Calculated properties

formula & symmetry & case & theory & remark & E_surf [J/m²] \\
\hline
BaSnIr2O6 & C2/m & (001) surface & r²SCAN & may be polar & 1.2 \\
(11-20)-oriented trigonal TiSi3C4 surface & P3m1, #156 & - & r²SCAN & - & 2.6 \\
(010)-oriented orthorhombic lithium gallium silicide LiGa6Si surface & Cmc2_1, #36 & - & r2SCAN+rVV10 & - & 0.9 \\
(01-12)-oriented trigonal calcium aluminum germanide CaAl2Ge2 surface & P-3m1, #164 & - & r²SCAN & - & 0.8 \\
(211)-oriented tetragonal AlCuSi2As4 surface & I-4, #82 & - & r²SCAN & - & 0.9 \\
(010)-oriented orthorhombic Gd6Si3B surface & Amm2, #38 & - & r²SCAN & - & 1.2 \\
Cs2NaNi3RhTe6 & R-3m & (0001) surface, no spin & r2SCAN+rVV10 & - & 0.4 \\
monoclinic hafnium tungstate (HfW2O8) & P2, #3 & (011) surface & r²SCAN & may be polar & 1.1 \\
Mn3Pt & P63/mmc & (10-12) surface & r²SCAN & - & 1.7 \\
(11-21)-oriented trigonal SnAl2Ga3KP6 surface & P3m1, #156 & - & r²SCAN & may be polar & 0.9 \\
(111)-oriented tetragonal potassium copper oxide K3CuO3 surface & P4_2/mnm, #136 & - & r2SCAN+U & - & 0.4 \\
orthorhombic Mn5Pt7 intermetallic & Pmmm, #47 & (111) surface & r²SCAN & - & 1.9 \\
(01-15)-oriented rhombohedral IrReY2BaH12 surface & R3m, #160 & - & r²SCAN & may be polar & 0.5 \\
tetragonal CoNi8 intermetallic & I4/mmm, #139 & (411) surface & r²SCAN & - & 2.5 \\
(0001)-oriented hexagonal potassium niobium telluride KNbTe2 surface & P6_3/mmc, #194 & - & r²SCAN & - & 0.5 \\
(10-1)-oriented monoclinic potassium thallium gallium telluride KTlGa2Te3 surface & P2/m, #10 & - & r2SCAN+rVV10 & - & 0.3 \\
(210)-oriented cubic mercury telluride HgTe2 surface & Pa-3, #205 & - & r2SCAN+rVV10 & perhaps lowered by a distortion & 0.3 \\
FeSb2 & Pnnm & (111) surface, no spin & PBEsol & - & 1.1 \\
(112)-oriented tetragonal indium rhodium sulfide InRhS3 surface & I4_1/amd, #141 & - & r²SCAN & - & 0.6 \\
(111)-oriented cubic Ga4Mg7Ba2Rb2F24 surface & Fd-3m, #227 & - & r²SCAN & may be polar & 0.6 \\
hexagonal Ca2Cu9Au intermetallic & P-6m2, #187 & (10-10) surface, same facet, different termination & r²SCAN & - & 1.2 \\
(100)-oriented cubic thorium osmium antimonide ThOs4Sb12 surface & Im-3, #204 & - & r²SCAN & may be polar & 1.0 \\
Cs3AsTe3 & P21/c & (010) surface & r2SCAN+rVV10 & - & 0.2 \\
(11-23)-oriented rhombohedral indium aluminum arsenide InAl3As4 surface & R3m, #160 & - & r2SCAN+rVV10 & - & 1.0 \\
La12Sc7Ga12SbO48 & R-3 & (02-21) surface & r²SCAN & - & 1.3 \\
(010)-oriented orthorhombic cobalt iron telluride CoFe2Te3 surface & Imm2, #44 & - & r²SCAN & - & 0.3 \\
(001)-oriented orthorhombic WSrON2 surface & Pna2_1, #33 & - & r²SCAN & may be polar & 2.9 \\
Zr4O5N2 & I4cm & (211) surface & r²SCAN & - & 1.7 \\
(001)-oriented orthorhombic In4LiP3TeS surface & Imm2, #44 & - & r2SCAN+rVV10 & may be polar & 0.8 \\
(0001)-oriented trigonal Sr2SF2 surface & P-3m1, #164 & - & r²SCAN & - & 0.5 \\
K3BSe3 & P63/m & (10-12) surface & r²SCAN & - & 0.2 \\
Ti2WB4 & Imm2 & (107) surface & r²SCAN & - & 3.6 \\